DFT results

With DFT-r2SCAN, we obtain for HgO8Rb2Zr3 (R3m, no. 160) a mean net atomic charge of Rb from Bader analysis of 0.87 e, a mean net atomic charge of Hg from Bader analysis of 0.96 e, a mean net atomic charge of Zr from Bader analysis of 2.63 e and a mean net atomic charge of O from Bader analysis of -1.32 e.
With DFT-r2SCAN, we obtain for In2IrZn (P63/mmc, no. 194) a colour parameter L* of 75, a CIELAB a* of -5, a CIELAB yellow-blue coordinate b* of 1 and a chroma in the CIE L*a*b* colour space of 5.
With DFT-r2SCAN, we obtain for Cu6O8Ta (I422, no. 97) an electronic density of states N(E_F) with SO coupling of 0.31 per eV per atom and an E_coh (SOC) of 4.74 eV atom⁻¹.
With DFT-r2SCAN, we obtain for hexagonal FeSn a resistivity–mean free path product along the worst axis of 17.1 ×10⁻¹⁶ Ω m² and a current spin polarisation P of 59 %.
Calculations on K2NpO6Sn (Fm-3m, no. 225) with r2SCAN+U yield a total magnetic moment per atom of 0.00 μB/atom.
Calculations on AuIr2Sc4 (R-3m, no. 166) with DFT-r2SCAN (remark: metallic, and in good metals electrons carry most of the heat) yield an electronic contribution to the thermal conductivity at 300 K (Wiedemann–Franz law) of 40 W/m-K, a ratio of bulk to shear moduli (K/G) of 2.61, a longitudinal wave velocity of 4.52 km s⁻¹, a transverse sound velocity of 2.28 km s⁻¹, an average sound velocity of 2.55 km s⁻¹, a Debye temperature of 284 K and a minimum lattice thermal conductivity of 0.70 W/m-K.
With DFT-r2SCAN, we obtain for FeRh4ZnAl2 (P4/mmm) a resistivity–mean free path product along the worst axis of 25.7 ×10⁻¹⁶ Ω m² and a current spin polarisation P of 45 %.
With DFT-r2SCAN, we obtain for Ga2Ti5N3 (R-3m) a Ga 4s orbital occupancy per atom of 1.2, a barycentre of the filled part of the Ga 4s band referenced to the Fermi energy of -6.37 eV, a Ga 4p orbital occupancy per atom of 2.3, a barycentre of the filled part of the Ga 4p band referenced to the Fermi energy of -3.02 eV, a Ti 3d orbital occupancy per atom of 2.7 and a barycentre of the filled part of the Ti 3d band referenced to the Fermi energy of -2.87 eV.